First-principles data

Compound; Symmetry; Case; Theory; Result
(1 1 0)-oriented GaAlInAs₃ surface; C222₁; 16.5 Å slab; GGA-PBEsol; electron affinity χ 4.36 eV
Al2SbAs; P-4m2; -; PBE+D3(BJ); "calculated largest energy gap near the Fermi level 0.710 eV; calculated energy separation between the highest filled and lowest empty states 0.710 eV"